DFT results

Task: estimate the PBE result for a (100)-oriented surface of tetragonal CuNiCoMo (I-4m2, No. 119) (7.2 Å thick).
Answer: work function 4.71 eV

Q: What does r²SCAN+D4 give for a (11-20)-oriented surface of hexagonal AlSrSi (P-6m2, No. 187) (10.6 Å thick)?
A: The work function is 3.68 eV.

Task: estimate the SCAN result for a thin film exposing the (001) face of Ta3Ge2Si4 (~13 Å thick ({0001} of the parent hexagonal lattice)).
Answer: work function 4.28 eV

Task: estimate the PBEsol result for a (11-20)-oriented surface of hexagonal ZnGdSi (P-6m2, No. 187) (4.1 Å thick).
Answer: work function 3.90 eV

Q: What does r²SCAN give for a (11-20)-oriented surface of hexagonal Ni2PAs (P-6m2, No. 187) (3.5 Å thick)?
A: The work function is 4.92 eV.

Q: What does r²SCAN give for a (100)-oriented surface of orthorhombic ZrHfN (Cmmm, No. 65) (7.5 Å thick)?
A: The work function is 3.57 eV.

Task: estimate the PBEsol result for a (100)-oriented surface of orthorhombic GaPt2Sb (Pmn21, No. 31) (5.7 Å thick).
Answer: work function 4.83 eV

Task: estimate the r²SCAN result for the (010) surface of Pd2GeSi (P21/m) (5.2 Å film).
Answer: work function 4.55 eV